Calculated properties

PBEsol run on hexagonal Ti5Ge3 (P6_3/mcm, #193), Mn_Ge center, sublattice concentration 1/12 finished: density of states within about 0.4 eV of the Fermi level = 0.826 states/eV per atom
r²SCAN+rVV10 run on (100) orthorhombic LiFeO3 surface (Pnna, #52), film 9.5 angstroms in thickness (remark: not the ground state) finished: largest spin moment on one atom = 2.245 μB
HSE06+D3 run on monoclinic ordered Sn0.75Ge0.25SSe (Pm, #6), sheet, 1-layer finished: theoretical smallest direct gap = 1.339 eV
PBEsol run on (110) tetragonal Ca5RhPd4 surface (P4/mmm, #123), film 5.0 angstroms in thickness finished: density of states within about 0.2 eV of the Fermi level = 0.466 states/eV per atom
PBEsol run on (010) orthorhombic ordered RbAuSe0.5Te0.5 surface (Amm2, #38), film 3.5 angstroms in thickness (remark: doubtful: the cells may differ in a second way, such as a distortion that only some of them made, so their differences needn't come from the stated change) finished: theoretical band gap = 1.50 eV
r2SCAN run on rhombohedral CoPd3Se6 (R-3, #148), Pt_Pd center (8-fold site), sublattice concentration 1/12 finished: density of states within about 0.4 eV of the Fermi level = 0.498 states/eV per atom
PBEsol run on orthorhombic ordered In0.5Al0.5BP2 (Pmm2, #25), Zn_In center, sublattice concentration 1/4 finished: theoretical gap between filled and empty levels = 0.000 eV
HSE06 run on Ba4SnF10 (I4/m), (101) surface, 10.3 Å film finished: theoretical smallest direct gap = 5.082 eV
HSE06 run on Ru2Co3Ni (P3m1), (11-20) surface, 7.8 Å film finished: largest spin moment on one atom = 2.142 μB
r2SCAN run on trigonal ordered In1.5Al2.5N3P (P3m1, #156) finished: lattice constant a = 3.440 Å, lattice constant c = 22.82 Å
PBEsol run on tetragonal HgMoIr2 (P4/mmm, #123) finished: bulk modulus = 241 GPa
r²SCAN+rVV10 run on (10-11) hexagonal ScCr6Ge6 surface (P6/mmm, #191), film 7.6 angstroms in thickness (remark: doubtful) finished: spin polarisation near the Fermi level = -3.53 %, largest spin moment on one atom = 3.047 μB
PBEsol run on In4P2AsSb (Cm), neutral P-on-Sb antisite (site 2 of 2), 32-atom cell, from the pure elements finished: defect formation energy = -0.33 eV
r2SCAN run on cubic Re3As7 (Im-3m, #229), Ge_As center (next to 1 As and 3 Re), sublattice concentration 1/28 finished: lattice constant a = 8.789 Å, mean distance from the doped site to its 4 nearest neighbours = 2.586 Å, change in volume per atom = -0.266 %
HSEsol run on Sr2CuGe2, (010) film, about 9 Å thick (on the ordered crystal's own axes), with La for the outermost Sr finished: work function = 3.10 eV
HSE06+D3(BJ) run on 2H-NbS2 (P63/mmc), Cl substituting for S, 1 in 16 (remark: doubtful: the cells may differ in a second way, such as a distortion that only some of them made, so their differences needn't come from the stated change) finished: density of states within about 0.4 eV of the Fermi level = 0.425 states/eV per atom
HSE06 run on (001) monoclinic CoI2O6 surface (P2_1, #4), film 9.3 angstroms in thickness finished: electron affinity = 2.34 eV
PBEsol run on cubic CoPt3 (Pm-3m, #221), Ga_Pt center, x_Ga = 4.17% finished: lattice constant a = 3.827 Å, mean distance from the doped site to its 12 nearest neighbours = 2.694 Å, change in volume per atom = -0.313 %
PBEsol+SOC run on Ti4MoWCr6 (I4/mmm) (remark: doubtful: it includes the strain energy of another functional's geometry) finished: energy of mixing from Ti2WCr3 and Ti2MoCr3 in the P4/mmm structure = -11.92 meV/atom
PBEsol run on Al2PAs (Pca21), (100) surface, 13.6 Å film finished: surface energy = 0.72 J/m²
LDA run on hexagonal manganese (P6_3/mmc, #194) finished: density of states within about 0.4 eV of the Fermi level = 1.410 states/eV per atom
PBEsol run on trigonal ordered Hf0.75Zr0.25Re2 (P3m1, #156) finished: density of states within about 0.4 eV of the Fermi level = 0.877 states/eV per atom, energy of mixing from HfRe2 and ZrRe2 in the P63/mmc structure = -0.152 meV/atom
r2SCAN run on cubic VIrCoGa (F-43m, #216), Pd_Co center, sublattice concentration 1/8 finished: lattice constant a = 5.951 Å, mean distance from the doped site to its 8 nearest neighbours = 2.630 Å, change in volume per atom = 1.022 %
r2SCAN run on tetragonal LaMnNP (P4/nmm, #129) finished: density of states within about 0.4 eV of the Fermi level = 0.186 states/eV per atom, spin polarisation near the Fermi level = 11.90 %, largest spin moment on one atom = 1.968 μB